{"formula": "Mo(321) with adsorbed Al(CH3)F2", "xc": "detailed balance with unit sticking on optB88-vdW//rev-vdW-DF2", "remark": "the same calculation in rev-vdW-DF2 missed its lab check on binding energies", "log10 of the desorption rate constant in s⁻¹ at 200 °C": -7.6, "log10 of the desorption rate constant in s⁻¹ at 300 °C": -3.3, "log10 of the desorption rate constant in s⁻¹ at 400 °C": -0.3}
{"formula": "Ru(cymene)(chd) adsorbed on Ru(0001)", "case": "chd: 1,3-cyclohexadiene, cymene: p-cymene", "xc": "detailed balance with unit sticking on r2SCAN+rVV10//rev-vdW-DF2", "remark": "the same calculation in rev-vdW-DF2 missed its lab check on binding energies", "log10 of the desorption rate constant in s⁻¹ at 200 °C": -6.8, "log10 of the desorption rate constant in s⁻¹ at 300 °C": -2.4, "log10 of the desorption rate constant in s⁻¹ at 400 °C": 0.6}